CaYSbS in R3m by DFT (PBEsol) (remark: without LO-TO splitting) → highest Γ-point phonon frequency 216 1/cm
NbW in No. 25 by r2SCAN meta-GGA → EPC constant λ 0.853, mean free path le of conduction electrons at room temperature 2.200 nm
In2MnCdF6 in Fm-3m by r2SCAN meta-GGA (remark: not the ground state) → magnetic moment 0.5 Bohr magnetons per atom
Al2GeSe in No. 122, +3% biaxial strain in the (001) plane, other dimensions held by DFT (PBEsol) → softest optical mode frequency at q = 0 (negative if unstable) 87.47 1/cm
NbPt2 in Immm, -1.6% biaxial strain in the (001) plane by r2SCAN meta-GGA → near-Fermi-level density of states (DOS, window half-width ≈ 0.2 eV) 0.482 states/eV per atom, Fermi velocity averaged over the Fermi surface 6.801 10⁵ m/s, strain-induced change in total energy 12.60 meV/atom, half-trace of the in-plane stress tensor (compression negative) -8.208 GPa
ordered PtAs0.5P1.5 in No. 4 by LAK → electron effective mass 0.19 m_0
zirconium(IV) molybdate (ZrMo2O8) in No. 31 by DD-RSH-CAM → theoretical band-gap energy 6.4 eV
AlScSn in No. 63 by r2SCAN-L → near-Fermi-level density of states (DOS, window half-width ≈ 0.2 eV) 0.417 states/eV per atom